Calculated properties

compound & space group & method & formation enthalpy [eV/atom] \\
\hline
K$_{2}$Pt(CN)$_{6}$ (potassium hexacyanoplatinate) & P$\bar{3}$1m & r²SCAN & -0.01 \\
Ti$_{4}$Nb$_{2}$Zn$_{3}$C$_{3}$ & C2/c & r²SCAN & -0.58 \\